First-principles data

compound  symmetry  system  theory  remark  result
hexagonal AlVO2Se2  P-6m2, No. 187  -  PBE+D3(BJ)  -  ΔHf -0.95 eV/atom
CuScNF  P3m1  -  DFT-PBEsol  -  ΔHf -1.45 eV/atom
Bi2Te2Se  -  sheet, +1% biaxial strain in its plane  r2SCAN+D3(BJ)  -  E_vac − E_VBM 5.75 eV
PdSeS  P21/c  +1% biaxial strain in the (001) plane  rev-vdW-DF2  -  a 5.813 angstrom; lattice constant b 7.470 angstrom; lattice parameter c 5.661 angstrom; mass density 5.877 g/cm³; mean nearest-neighbor separation 2.305 angstrom; minimum first-shell distance around Pd 2.377 angstrom
trigonal Fe2Ni  P-3m1, No. 164  (10-10) biaxial strain, ε = -0.75%  PET-OMat-S (machine-learned potential)  -  energy difference ΔE with respect to the unstrained lattice 1.029 meV/atom; mean biaxial stress (tension positive) -1.967 GPa
tetragonal LiBi  P4/mmm, No. 123  -  PW91  -  D(E) averaged from about 0.2 eV below to about 0.2 eV above EF 0.338 states/eV per atom; Fermi velocity averaged over the Fermi surface 12.58 10⁵ m/s
rhombohedral YNbC2  R-3m, No. 166  -  DFT-PBE  -  ΔHf -0.50 eV/atom
orthorhombic Sr2SnZrO6  Pmm2, No. 25  at 12 GPa  DFT-PBEsol  -  maximum first-shell Sn–neighbour separation r_max 2.017 angstrom; volume change -6.345 %
tetragonal Ba2SnZrO6  P4/mmm, No. 123  -  DFT-PBEsol  -  atomic volume 14.3 A^3/atom
orthorhombic Pt3Ge2  Cmcm, No. 63  under uniaxial strain of +2.4% in the [010] direction, other dimensions fixed  DFT-PBE  -  theoretical Eg 0.00 eV
orthorhombic In2GaP2As  Imm2, No. 44  -  PBEsol+D3  -  atomic volume 24.0 A^3/atom
diopside (CaMgSi2O6)  C2/c  +1% biaxial strain in the (001) plane  DFT (LDA)  -  energy difference ΔE with respect to the unstrained lattice 1.446 meV/atom; mean biaxial stress (tension positive) 2.426 GPa
CdSnCl4  -  atomically thin sheet  DFT-PBE  -  theoretical minimum direct band gap 3.407 eV
Nb2Co12P7  P-6  -  DFT-PBE  -  theoretical k-mesh bandgap (can be wider than the actual bandgap, values under 0.1 eV given as 0) 0.00 eV
monoclinic HfTiCl8  P2, No. 3  -  DFT (LDA)  doubtful  average electron effective mass 4.43 m_0
monoclinic SrZrNi4P4  C2/m, No. 12  (100) biaxial strain, ε = -1%  optB86b-vdW  -  D(E) averaged from about 0.2 eV below to about 0.2 eV above EF 0.318 states/eV per atom